paraelectric TaLiO₃ by r²SCAN+U => net magnetic moment 0.00 μB/atom
Mo₃BaO₁₀ (P2₁/c) by DFT (r2SCAN) => net magnetic moment 0.00 μB/atom
PdSm₂O₄ (P2₁/c) by DFT (r2SCAN) (remark: 4f moments left out) => net magnetic moment 0.00 μB/atom
SnNa₄S₄ (P4̄2₁c) by DFT (r2SCAN) => net magnetic moment 0.00 μB/atom
Mg4In2Ga5 (P2/m) by DFT (r2SCAN) => net magnetic moment 0.00 μB/atom
Bi₂PdNiSr (P2₁/m) by DFT (r2SCAN) => net magnetic moment 0.00 μB/atom
Ga2BiSb (I-42d) by rev-vdW-DF2 => net magnetic moment 0.00 μB/atom
βII-MnLi₂SiO₄ by r²SCAN+U => net magnetic moment 0.00 μB/atom